When CB electrons in Ba₃In₂O₆ (#139) is calculated with r²SCAN + SOC, the Seebeck coefficient α for a doping density of 1e+18/cm³ at 900 K is -534 μV/K, the Seebeck coefficient α for a doping density of 1e+19/cm³ at 900 K is -338 μV/K and the Seebeck coefficient α for a doping density of 1e+20/cm³ at 900 K is -157 μV/K.